[r2SCAN meta-GGA] AlTlO2 [Fd-3m, no. 227]: density ρ = 6.84 g/cm3, energy relative to the most stable decomposition products = 58 meV/atom, cohesive energy = 5.11 eV/atom
[r2SCAN meta-GGA] PtCu2 [P-3m1]: bulk elastic modulus = 199 GPa
[an optimally tuned hybrid (PBE-based)] MoMg3N4 [Pmn21, no. 31]: optimally tuned short-range exact-exchange fraction = 18.1 %, ⟨r²⟩ − ⟨r⟩² of the Wannier function used for tuning = 1.67 Å²
[r2SCAN meta-GGA] Th3La3Si4 (012) [Amm2, no. 38]: surface energy = 1.17 J/m^2
[the RPA on the volume (on r²SCAN's orbitals)] Th3Pd2Ge4 [C2/m]: RPA equilibrium volume = 21.53 Å³ per atom
[DD-RSH-CAM with spin-orbit coupling] AgBSe2 [I-42d, no. 122]: calculated E_g = 2.60 eV
[r2SCAN meta-GGA] ThCr2Si2-type Co2LaSi2: heat of formation = -0.65 eV/atom
[PBEsol+DMFT at 600 K with a fixed double counting, paramagnetic] NiFe3As4 [Pm, no. 6]: calculated paramagnetic-phase band gap from dynamical mean-field theory = 0.0 eV, effective mass enhancement from dynamical mean-field theory = 1.89, coefficient of the T-linear electronic heat capacity per formula unit in DMFT = 44.1 mJ/(mol K²), DMFT instantaneous local magnetic moment = 1.855 Bohr magnetons, long-time local moment from DMFT = 0.74 Bohr magnetons
[r²SCAN+rVV10] YInSe2 [R-3m], (0001) surface (remark: may be polar): surface energy = 0.67 J/m^2
[a photovoltaic cell's simulation (drift-diffusion, with HSE06's gap and AMSET on r²SCAN's bands)] SiSe [Cmc21, no. 36], light: sun, lifetime: 1, gap: HSE06, bands: semilocal: PCE under solar illumination = 6.1 %, Voc (solar illumination) = 0.26 V, I_sc per watt of incident sunlight = 398 mA/W, fill factor (FF) under sunlight = 58 %
[HSE06 hybrid DFT] RhNiLu2O6 [P21/c, no. 14]: calculated minimum direct energy gap = 1.50 eV, density ρ = 9.24 g/cm3
[r²SCAN+rVV10] Hg3Te2Br2 (211) [I213, no. 199]: surface energy = 0.41 J/m^2
[HSE06 fit to orders, Monte Carlo] BaAg2MnV2O8 [P-3], transition: either: ordering temperature from exchange parameters fitted to HSE06 energies of magnetic orderings = 2.0 K
[DFT (PBEsol)] Ca5Sb3 (10-12) [P63/mcm, no. 193]: surface energy = 0.58 J/m^2
[the RPA on formation and cohesion (on r²SCAN's orbitals)] RuB [P-6m2, no. 187]: cohesive energy in the random-phase approximation = 6.38 eV/atom, RPA formation energy = -0.30 eV/atom
[r2SCAN meta-GGA] Ga3Co2 (02-21) [P-3m1, no. 164]: E_vac − E_F = 4.39 eV